Simulation summary

Task: estimate the r2SCAN+rVV10 result for the reaction SiH3CH3(g) → SiH3* + CH3* (dissociative adsorption) at the two atoms of one dimer (bare Si and bare Si) on otherwise Cl-covered Si(001)-2×1 (2.36 nm² cell).
Answer: Si-Si distance at the transition state (a bond that the reaction forms) 2.81 Å, C-Si distance at the transition state (a bond that the reaction forms) 2.09 Å, Si-C distance at the transition state (a bond that the reaction breaks) 2.08 Å and lower bound on the transition state's imaginary frequency 265 cm-1